DFT results

Crystal  Symmetry  Case  Method  Remark  Result
Zr2PdH2  I4/mmm, No. 139  r2SCAN-optimized geometry  HSE06  -  product ρλ of resistivity and mean free path (constant mean free path, along a) 9.30 ×10⁻¹⁶ Ω m²; product ρλ of resistivity and mean free path (constant mean free path, along c) 9.78 ×10⁻¹⁶ Ω m²; product ρλ of resistivity and mean free path (constant mean free path, from the conductivity's mean over directions) 9.46 ×10⁻¹⁶ Ω m²
monoclinic ZrO2  -  rhodium-for-zirconium substitution (RhZr), M_tot = 3 μ_B at q = +2, M_tot = 2 μ_B at q = +1  r²SCAN  the same atoms are lower as another defect; such energies were too low in their lab check  vertical emission energy if radiative (electron capture at charge +2) 3.42 eV
Cl2 adsorbed on bare RuAl(110)  -  coverage 1.00 per nm², reacted: split into 2 × Cl (on Al and Ru), 1 Cl-Cl bond opened  r²SCAN+rVV10  -  nonlocal dispersion term of the adsorption energy -0.31 eV
a-SiO2 slab with 4.1 surface OH per nm²  -  reaction O-H* + WCl5 → O-WCl4* + HCl at a full inhibitor layer of (dimethylamino)trimethylsilane (bound by SiMe3(NMe2) + H* → SiC3H9* + C2H7N; 2.8 per nm²), 10 Pa gas pressure, 1.45 nm² cell  transition-state theory on optB88-vdW//r²SCAN+rVV10  not checked against measurements; one patch of a glass that a learned potential made; the slab has a lower form; with estimated vibrations  log10 of the rate constant of the reaction from the adsorbed state in s⁻¹ (400 °C) -3.8
CN(ads) on RhAl(110) with Al/Rh termination  -  -  rev-vdW-DF2  -  shortest bond from adsorbate C to surface Rh 1.96 Å; shortest bond from adsorbate C to surface Al 2.25 Å; shortest bond from adsorbate N to surface Al 2.17 Å; C-N bond length within the adsorbate 1.21 Å
amorphous phase of InGaZnO4 (3 K/ps quench)  -  In atom (bonded to 5 O; 2.48 Å from the defect) at interstitial H (charge +1; as a hydroxyl; nearest metals Zn at 2.4 Å, Zn at 2.4 Å, In at 2.5 Å, Ga at 2.6 Å and Ga at 2.9 Å)  HSE06 on r²SCAN geometries  such values missed their lab check, which had only other elements; a learned potential made the glass; includes a lasting rearrangement of the glass  quadrupole coupling C_Q of ¹¹⁵In 244 MHz
baddeleyite-type HfO2  -  hydrogen–tin complex (H_i–Sn_Hf), charge +1, atom: O with 1 H at 0.98 Å, 1 Sn at 2.17 Å and 2 Hf at 2.20 to 2.27 Å, 1.0 Å from the defect  r²SCAN  -  Bader charge of O (ground state) -1.32 e; change in the Bader charge of O (from the perfect crystal) -0.03 e
clean W(110)  -  S atom (in C6H5S; bonded to C, and to 3 W of the surface) of reacted PhSH (split into C6H5S (on W) and H (on W)), adsorbed at an areal density of 0.88/nm²  r²SCAN ΔSCF on r²SCAN+rVV10 geometries  its lab check passed, but had no case like this; other products may be lower  core-level S 2p3/2 binding energy (from the Fermi level, calibrated to one measured line) 163.03 eV